Simulation summary

amorphous InGaZnO4, O atom (bonded to 1 In, 2 Ga and 1 Zn; 3.28 Å from the defect) at interstitial H (charge +1; as a hydroxyl; nearest metals Ga at 2.4 Å, In at 2.5 Å, In at 2.7 Å, In at 2.9 Å and In at 3.0 Å) by DFT-r2SCAN (remark: such values missed their lab check; a learned potential made the glass; the sign means little, as η is near 1) → electric quadrupole coupling constant C_Q of the O-17 nucleus -2.30 MHz, quadrupolar asymmetry 0.96